Computed values

Q: What does r²SCAN+U give for MgCrVO4 (Imma)?
A: The average atomic basin volume of magnesium from Bader analysis is 5.2 Å³, the average atomic basin volume of chromium from Bader analysis is 7.7 Å³, the average atomic basin volume of vanadium from Bader analysis is 7.8 Å³ and the average atomic basin volume of oxygen from Bader analysis is 13.3 Å³.

Task: estimate the r2SCAN meta-GGA result for CsNbWO6 (Imma).
Answer: average atomic basin volume of cesium from Bader analysis 36.6 Å³, average atomic basin volume of niobium from Bader analysis 8.9 Å³, average atomic basin volume of tungsten from Bader analysis 8.6 Å³ and average atomic basin volume of oxygen from Bader analysis 14.4 Å³

Q: What does r2SCAN meta-GGA give for NaSbSeS (R3m)?
A: The average atomic basin volume of sodium from Bader analysis is 9.6 Å³, the average atomic basin volume of antimony from Bader analysis is 21.2 Å³, the average atomic basin volume of selenium from Bader analysis is 34.9 Å³ and the average atomic basin volume of sulfur from Bader analysis is 31.6 Å³.

Task: estimate the r2SCAN meta-GGA result for Ge2Pd (Cmce).
Answer: average atomic basin volume of palladium from Bader analysis 17.4 Å³ and average atomic basin volume of germanium from Bader analysis 17.4 Å³

Q: What does r2SCAN meta-GGA give for Au2Ga2In (P63/mmc)?
A: The average atomic basin volume of gold from Bader analysis is 24.6 Å³, the average atomic basin volume of indium from Bader analysis is 18.9 Å³ and the average atomic basin volume of gallium from Bader analysis is 16.3 Å³.

Q: What does r2SCAN meta-GGA give for B6CrSc2 (Pbam)?
A: The average atomic basin volume of scandium from Bader analysis is 9.2 Å³, the average atomic basin volume of chromium from Bader analysis is 9.5 Å³ and the average atomic basin volume of boron from Bader analysis is 9.3 Å³.

Q: What does r2SCAN meta-GGA give for AlLaScZn (F-43m)?
A: The average atomic basin volume of lanthanum from Bader analysis is 23.9 Å³, the average atomic basin volume of scandium from Bader analysis is 14.1 Å³, the average atomic basin volume of zinc from Bader analysis is 24.7 Å³ and the average atomic basin volume of aluminum from Bader analysis is 30.0 Å³.

Task: estimate the r2SCAN meta-GGA result for CaMg11Pd (C2/m).
Answer: average atomic basin volume of calcium from Bader analysis 17.2 Å³, average atomic basin volume of magnesium from Bader analysis 15.4 Å³ and average atomic basin volume of palladium from Bader analysis 72.7 Å³

Task: estimate the r2SCAN meta-GGA result for YScAu2Ga2 (P-3m1).
Answer: average atomic basin volume of yttrium from Bader analysis 16.0 Å³, average atomic basin volume of scandium from Bader analysis 11.0 Å³, average atomic basin volume of gold from Bader analysis 27.4 Å³ and average atomic basin volume of gallium from Bader analysis 17.7 Å³

Q: What does r2SCAN meta-GGA give for Nd2O2S (P-3m1)?
A: The average atomic basin volume of neodymium from Bader analysis is 17.5 Å³, the average atomic basin volume of oxygen from Bader analysis is 15.0 Å³ and the average atomic basin volume of sulfur from Bader analysis is 28.4 Å³.

Task: estimate the r2SCAN meta-GGA result for Ba2PdCuSn4 (Amm2).
Answer: average atomic basin volume of barium from Bader analysis 27.7 Å³, average atomic basin volume of palladium from Bader analysis 24.4 Å³, average atomic basin volume of copper from Bader analysis 18.9 Å³ and average atomic basin volume of tin from Bader analysis 30.8 Å³

Q: What does r2SCAN meta-GGA give for Ca2Mg9Y (R-3m)?
A: The average atomic basin volume of calcium from Bader analysis is 17.8 Å³, the average atomic basin volume of yttrium from Bader analysis is 25.0 Å³ and the average atomic basin volume of magnesium from Bader analysis is 25.2 Å³.

Q: What does r²SCAN+rVV10 give for C5H13KN2O9P2 (P-1)?
A: The average atomic basin volume of potassium from Bader analysis is 19.2 Å³, the average atomic basin volume of carbon from Bader analysis is 9.2 Å³, the average atomic basin volume of phosphorus from Bader analysis is 3.5 Å³, the average atomic basin volume of oxygen from Bader analysis is 17.5 Å³, the average atomic basin volume of nitrogen from Bader analysis is 11.8 Å³ and the average atomic basin volume of hydrogen from Bader analysis is 3.3 Å³.

Task: estimate the r2SCAN meta-GGA result for BN2Zr4 (Cmcm).
Answer: average atomic basin volume of zirconium from Bader analysis 14.1 Å³, average atomic basin volume of boron from Bader analysis 18.2 Å³ and average atomic basin volume of nitrogen from Bader analysis 12.6 Å³

Q: What does r2SCAN meta-GGA give for La4RuSn2 (C2/m)?
A: The average atomic basin volume of lanthanum from Bader analysis is 26.3 Å³, the average atomic basin volume of ruthenium from Bader analysis is 31.3 Å³ and the average atomic basin volume of tin from Bader analysis is 40.1 Å³.

Task: estimate the r²SCAN+rVV10 result for Cd2Mg2RbSb3 (Pmmm).
Answer: average atomic basin volume of rubidium from Bader analysis 31.3 Å³, average atomic basin volume of magnesium from Bader analysis 7.7 Å³, average atomic basin volume of cadmium from Bader analysis 25.6 Å³ and average atomic basin volume of antimony from Bader analysis 49.1 Å³

Q: What does r2SCAN meta-GGA give for Ca3ZnIn2 (Cmmm)?
A: The average atomic basin volume of calcium from Bader analysis is 15.6 Å³, the average atomic basin volume of zinc from Bader analysis is 34.8 Å³ and the average atomic basin volume of indium from Bader analysis is 40.4 Å³.

Q: What does r2SCAN meta-GGA give for GaLa3Mg2 (P-3m1)?
A: The average atomic basin volume of lanthanum from Bader analysis is 29.7 Å³, the average atomic basin volume of magnesium from Bader analysis is 26.3 Å³ and the average atomic basin volume of gallium from Bader analysis is 35.7 Å³.

Task: estimate the r2SCAN meta-GGA result for ScTiIr (P-62m).
Answer: average atomic basin volume of scandium from Bader analysis 11.2 Å³, average atomic basin volume of titanium from Bader analysis 11.2 Å³ and average atomic basin volume of iridium from Bader analysis 31.9 Å³

Task: estimate the r2SCAN meta-GGA result for AuAsOSe (P21).
Answer: average atomic basin volume of gold from Bader analysis 31.5 Å³, average atomic basin volume of arsenic from Bader analysis 19.8 Å³, average atomic basin volume of oxygen from Bader analysis 15.7 Å³ and average atomic basin volume of selenium from Bader analysis 26.6 Å³

Q: What does r2SCAN meta-GGA give for Au3O4 (P21/c)?
A: The average atomic basin volume of gold from Bader analysis is 17.6 Å³ and the average atomic basin volume of oxygen from Bader analysis is 11.3 Å³.

Task: estimate the r2SCAN meta-GGA result for Pt2Cu (Pnma).
Answer: average atomic basin volume of platinum from Bader analysis 16.0 Å³ and average atomic basin volume of copper from Bader analysis 10.7 Å³

Task: estimate the r2SCAN meta-GGA result for MnOS6Y4 (P63mc).
Answer: average atomic basin volume of yttrium from Bader analysis 14.0 Å³, average atomic basin volume of manganese from Bader analysis 11.2 Å³, average atomic basin volume of oxygen from Bader analysis 13.3 Å³ and average atomic basin volume of sulfur from Bader analysis 25.6 Å³

Q: What does r²SCAN+U give for BaFe6O11Zn (R-3m)?
A: The average atomic basin volume of barium from Bader analysis is 22.6 Å³, the average atomic basin volume of zinc from Bader analysis is 10.6 Å³, the average atomic basin volume of iron from Bader analysis is 7.8 Å³ and the average atomic basin volume of oxygen from Bader analysis is 12.6 Å³.

Q: What does r2SCAN meta-GGA give for IrNi2Sr (Pmmn)?
A: The average atomic basin volume of strontium from Bader analysis is 20.1 Å³, the average atomic basin volume of nickel from Bader analysis is 15.7 Å³ and the average atomic basin volume of iridium from Bader analysis is 26.4 Å³.

Task: estimate the r2SCAN meta-GGA result for SbTmZr (I4/mmm).
Answer: average atomic basin volume of thulium from Bader analysis 18.1 Å³, average atomic basin volume of zirconium from Bader analysis 20.1 Å³ and average atomic basin volume of antimony from Bader analysis 35.8 Å³

Q: What does r²SCAN+rVV10 give for C3H6NO5PZn (P21/c)?
A: The average atomic basin volume of nitrogen from Bader analysis is 12.2 Å³, the average atomic basin volume of hydrogen from Bader analysis is 4.7 Å³, the average atomic basin volume of zinc from Bader analysis is 11.3 Å³, the average atomic basin volume of carbon from Bader analysis is 7.4 Å³, the average atomic basin volume of phosphorus from Bader analysis is 3.3 Å³ and the average atomic basin volume of oxygen from Bader analysis is 17.3 Å³.

Q: What does r2SCAN meta-GGA give for AlLuO3 (R-3c)?
A: The average atomic basin volume of lutetium from Bader analysis is 11.5 Å³, the average atomic basin volume of aluminum from Bader analysis is 3.0 Å³ and the average atomic basin volume of oxygen from Bader analysis is 11.6 Å³.

Q: What does r²SCAN+U give for Ce2Cl6Rb (C2/c)?
A: The average atomic basin volume of rubidium from Bader analysis is 28.0 Å³, the average atomic basin volume of cerium from Bader analysis is 21.0 Å³ and the average atomic basin volume of chlorine from Bader analysis is 31.2 Å³.

Task: estimate the r2SCAN meta-GGA result for La2Pt3Si4Zn (P-4m2).
Answer: average atomic basin volume of lanthanum from Bader analysis 20.3 Å³, average atomic basin volume of platinum from Bader analysis 24.1 Å³, average atomic basin volume of zinc from Bader analysis 14.3 Å³ and average atomic basin volume of silicon from Bader analysis 14.0 Å³

Q: What does r²SCAN+U give for MnO3Si (P21/c)?
A: The average atomic basin volume of manganese from Bader analysis is 10.5 Å³, the average atomic basin volume of silicon from Bader analysis is 2.8 Å³ and the average atomic basin volume of oxygen from Bader analysis is 14.8 Å³.

Task: estimate the r²SCAN+rVV10 result for GeInS3 (P-31m).
Answer: average atomic basin volume of indium from Bader analysis 15.5 Å³, average atomic basin volume of germanium from Bader analysis 14.1 Å³ and average atomic basin volume of sulfur from Bader analysis 27.6 Å³